Computed values

We ran rev-vdW-DF2 on AlH3(N(CH3)3) adsorbed on Rh(111) precovered with 1.3 hfac per nm² (1.57 nm² cell, hfac: hexafluoroacetylacetonate) (remark: this method missed its lab check on clean surfaces; it may split as it lands) and found that its adsorption energy (negative values indicate binding) is -4.63 eV.

When the reaction N-H* + Si2H6 → N-SiH2(SiH3)* + H2 (first ligand exchange) on (0001)-oriented beta-Si3N4 with surface concentrations of 6.0 NH2/nm2 and 6.0 NH/nm2 (1.50 nm² supercell) is calculated with HSE06-D3(BJ)//r²SCAN+rVV10 (remark: r2SCAN+rVV10 missed its lab check on barriers), the intrinsic activation energy (adsorbed state to transition state) is 1.41 eV, the saddle-point energy relative to the reactant asymptote is 0.97 eV, the backward activation energy from the adsorbed product complex is 1.74 eV and the overall barrier for reaction and desorption, taken as the largest uphill energy difference from any earlier to any later state is 1.41 eV.

We ran r²SCAN on a Zn atom (bonded to 4 O; 3.60 Å from the defect) at an O vacancy with one H 2.9 Å away (charge -1; as H on metal; the missing O was bonded to 1 In and 3 Zn; the metals nearest to the vacant site are Zn at 1.5 Å, Zn at 1.6 Å, Zn at 1.9 Å, In at 2.7 Å and In at 2.9 Å) in indium zinc oxide (amorphous, 1 In per 2 Zn) (remark: such values missed their lab check; a learned potential made the glass; metals trap two of the electrons, and in HSE06 such forms are almost never as stable as charge +1) and found that its ⁶⁷Zn quadrupole coupling constant (C_Q) is 13.5 MHz and its asymmetry parameter of the nuclear quadrupole interaction is 0.55.

When diffusion of the interstitial O along the Σ3 (112)[1-10] symmetric tilt grain boundary in fluorite CoSi2 is calculated with GGA-PBEsol (remark: not checked against measurements), the migration barrier along [1-10] is 0.73 eV, the migration barrier along [11-1] is 2.00 eV, the lowest-direction migration energy relative to bulk is -0.16 eV and the migration barrier in the easiest direction minus the bulk's, plus the segregation energy is -1.63 eV.